Computed values

formula  system  functional  remark  potential energy V (zero for the slab at rest with the projectile far away) [eV]
reconstructed bare β-Si₃N₄(0001)  one impact of a neutral 50 eV Ar atom, incident at 75° from the normal, on a line that passes 0.98 Å from N at the top and 1.38 Å from Si 0.6 Å below the top, slab at 0 K, at the moment of the greatest force on the projectile  PBEsol on r2SCAN geometries  not checked against measurements; one trajectory, not a mean  8.06